First-principles data

Within PET-OMat-S (machine-learned potential), rhombohedral GaPt$_6$Ba$_2$As [R$\bar{3}$m] is found to have a Voigt–Reuss–Hill shear modulus of 25.28 GPa, an aggregate Young's modulus Y (VRH) of 69.81 GPa, a c$_{11}$ of 155.0 GPa, a c$_{12}$ of 81.40 GPa, a c$_{13}$ of 74.63 GPa and a c$_{33}$ of 117.6 GPa.

The neutral Sr self-interstitial in tetragonal Al$_3$InZn$_4$Sr$_2$ [P$\bar{4}$m2] (30-atom cell) was studied in r2SCAN, where its electronic DOS in a window of about ±0.4 eV centered on the Fermi energy equals 0.355 states/eV per atom.